DFT results

With PBEsol+U, we obtain for MnBaP2S8 [P-3] a largest spin moment on one atom of 3.762 μB.

Calculations on the neutral point defect V_Mg (site 1 of 3) in AlAg6Mg5 [C2/m] (supercell size: 24 atoms, reference: pure elements) with LDA (remark: doubtful: it includes the strain energy of another functional's geometry) yield a formation energy of 1.8 eV.

With LDA, we obtain for the point defect Pb_Sn in SnRh3Sr2 [R-3m] (on 1 of 4 sublattice sites) a substitution energy of 0.9 eV.

With PBEsol, we obtain for SrLi2AsH [Cmcm] an elastic Debye temperature of 377.9 K.

Calculations on NbAgSe3 [Cmcm] with PBEsol yield a density of states within about 0.4 eV of the Fermi level of 0.195 states/eV per atom.

Calculations on the (010) surface of Al2CoSi2 [C2/m] (thickness t = 3.7 Å) with vdW-DF3-opt1 (remark: doubtful: it includes the strain energy of another functional's geometry) yield a surface energy of 1.6 J/m².

Calculations on the neutral point defect Ti_i in TiHf3S4Se4 [P-3m1] (supercell size: 36 atoms, reference: pure elements) with SevenNet-l3i5+D3(BJ) (machine-learned potential) yield a formation energy of -1.7 eV.

With PBEsol, we obtain for the point defect In_Zn (10-fold site) in Zn12Lu [C2/m] (on 1 of 24 sublattice sites) a density of states within about 0.4 eV of the Fermi level of 0.212 states/eV per atom.

Calculations on Cu2Au8Mn [C2/m] with PBEsol yield a lattice constant a of 14.21 Å, a lattice constant b of 4.032 Å, a lattice constant c of 6.362 Å, a density of 16.79 g/cm³, a mean distance to the nearest neighbour of 2.716 Å and a β of the conventional cell of 107.5 °.

Calculations on Sr5AgZn4 [P4/mmm] with HSE06 yield a calculated band gap of 0.0 eV.

With HSE06, we obtain for the (110) surface of AuPt3 [P4/mmm] (thickness t = 5.9 Å) a density of states within about 0.2 eV of the Fermi level of 0.488 states/eV per atom.

Calculations on the point defect Ni_Nb in D022 niobium trialuminide (on 1 of 9 sublattice sites) with rMS-RPBEl yield a density of states within about 0.4 eV of the Fermi level of 0.191 states/eV per atom.